DFT results

formula	space group	system	method	remark	result	measured
Ga₄Al₄AsSb₇	#8	-	SCAN	doubtful: it includes the strain energy of another functional's geometry	formation energy from the elements -0.2 eV atom⁻¹	-
GaAl₄N₂P₃ (100) surface	#119	film thickness 5.4 Å	hybrid DFT (HSE06)	doubtful: it includes the strain energy of another functional's geometry	specific surface energy 1.1 J/m^2	-
TiPdAu (100) surface	#107	film thickness 8.3 Å	DFT (r2SCAN)	-	average nearest-neighbour interatomic distance 2.634 angstrom; film thickness t from the outermost nuclear positions 6.848 angstrom; minimum interatomic distance 2.530 angstrom	-
BaCu₂In (101̄0) surface	#194	film thickness 11.7 Å	MACE-MPA-0 (machine-learned potential)	-	specific surface energy 0.7 J/m^2	-
La₂Rh₃Zn (101̄0) surface	#194	film thickness 4.8 Å	r2SCAN+SOC	doubtful: it includes the strain energy of another functional's geometry	specific surface energy 1.3 J/m^2	-
Mg₃Rh₃Ge	#166	neutral Mg vacancy (V_Mg), calculated in a cell of 28 atoms	r2SCAN+D3(BJ)-ATM	-	electronic density of states near the Fermi level (within about 0.4 eV) 0.281 states/eV per atom	-
HfPd5In4	P4/mmm	(110) surface, 7.0 Å film	HISS	doubtful	electronic density of states near the Fermi level (within about 0.2 eV) 0.434 states/eV per atom	-
CrCo2Zn2	I4/mmm	neutral Cr-on-Zn antisite, 25-atom cell, from the pure elements	DFT (r2SCAN)	doubtful: the cells may be in different spin or electronic states, so their differences needn't come from the stated change	E_f 0.3 eV	-
InSn (110) surface	#141	film thickness 3.4 Å	DFT (r2SCAN)	-	electron work function 4.1 eV	-
Pt (platinum)	#225	(311) slab, film thickness 9.5 Å	WC	doubtful: it includes the strain energy of another functional's geometry	specific surface energy 2.2 J/m^2	Pt (Fm-3m): mean surface energy = 2.28 J/m² (polycrystal)
MnC₆N₆H₈O₂	#12	neutral H vacancy (V_H) (site 3 of 3), 46-atom supercell, referenced to the pure elements	hybrid DFT (HSE06)	doubtful: it includes the strain energy of another functional's geometry	E_f 2.1 eV	-
ZrTa2Al4	I4/mmm	-	PET-OMat-S (machine-learned potential)	without LO-TO splitting	highest optical phonon frequency at Γ 411 cm⁻¹	-
MgZnIn₄O₈	#160	Cd substitutional on In (Cd_In) (4-fold site), doped with 12.5% cadmium	DFT (r2SCAN)	-	calculated widest gap in the density of states around EF 1.941 eV; calculated E_LUMO − E_HOMO 0.000 eV	-
rhombohedral double perovskite La₂MnNiO₆	-	Co substitutional on Ni (Co_Ni), on 1 of 4 sublattice sites	r2SCAN-L	-	net magnetic moment of the simulation cell (spin only) 20.99 Bohr magnetons; highest spin moment of any atom 2.853 Bohr magnetons	-
HfCu₄Zn₄ (100) surface	#139	film thickness 8.4 Å	N12	doubtful: it includes the strain energy of another functional's geometry	specific surface energy 1.5 J/m^2	-
MnRh₂Al (110) surface	#225	film thickness 8.4 Å	DFT (LDA)	doubtful: it includes the strain energy of another functional's geometry	specific surface energy 2.6 J/m^2	-